Simulation summary

Compound & Case & Functional & Remark & Segregation energy of barium relative to its mid-film position, negative means favorable [eV per Ba] \\
\hline
slab model of the orthorhombic Pca21 HfO$_2$ (100) surface (free-standing, 6 cation layers) & polar axis along c, 1×2 supercell, clean surfaces, 1 Ba substituting for Hf in the second cation layer, 1 O vacancy, both per 51 Å² supercell & PBEsol on r2SCAN+rVV10 geometries & the same calculation in r2SCAN+rVV10 missed its lab check; includes a lasting rearrangement of the host & -0.813 \\